Computed values

According to DFT (r2SCAN), an O atom (neighbours Ga at 1.86 Å (which has 3 O), In at 2.10 Å (6 O), In at 2.18 Å (5 O); 3.17 Å from the defect) at an O vacancy holding one H (charge 0; as H on metal; the missing O was bonded to 1 In and 2 Ga; nearest metals Ga at 1.8 Å, Ga at 2.0 Å, In at 2.1 Å, Ga at 3.6 Å and Ga at 3.6 Å) in a-In-Ga-O (cation ratio In:Ga = 1:5) (remark: a learned potential made the glass; it may ionize in a larger cell; this form is never the stable one in HSE06) has a spin-up minus spin-down s-electron count in the atomic PAW sphere of 0.007 electrons and a spin-up minus spin-down p occupancy of the atom's PAW sphere of 0.070 electrons.
At the transition-state theory on optB88-vdW//r2SCAN+rVV10 level, Mo(CO)6 adsorbed on a-SiO2 (4.1 OH/nm²) (1.45 nm² supercell, gas pressure 10 Pa) (remark: not checked against measurements; one patch of a glass that a learned potential made; the slab has a lower form) shows a log10(θ) at adsorption-desorption equilibrium for the intact molecule, 250 °C, reactions ignored of -5.3.
According to ωB97M-V/SMD//B3LYP-D4, the aqueous oxidation of the Si-Si bond of SiH-Si under the dimer of a nine-atom cage cut from Si(100) and capped with H (a cluster model of silicon) by peracetic acid (3 further explicit waters, etchant at 1 mol/L, one-step oxidation) (remark: this method missed its lab check) has a G(reactant complex) − G(separated reactants) at 25 °C of 21.2 kJ/mol, a Gibbs energy of the transition state relative to the separated reactants (2 Si-O bonds form, Si-Si breaks, O-O breaks and 4 H transfers, 25 °C) of 112.8 kJ/mol and a Gibbs free energy of the product complex relative to the separated reactants at 25 °C of -455.3 kJ/mol.
According to hybrid DFT (HSE06), t-phase Hf0.5Zr0.5O2 (P42/nmc) with 9.38% Ca (cation-site basis) and 4.69% compensating O vacancies (O-site basis) (zero stress, one Zr15Hf14Ca3O61 special quasirandom structure (SQS)) (remark: the same calculation in r2SCAN+rVV10 missed its lab check; the tetragonal cell is distorted, and is tetragonal only on average; nearer to cubic than to tetragonal) has an average low-frequency dielectric constant at constant strain of 25.0, an ε_min^S (static, smallest principal value) of 21.4, an intermediate principal static κ at fixed strain of 25.5 and a largest principal static relative permittivity ε^S of 28.2.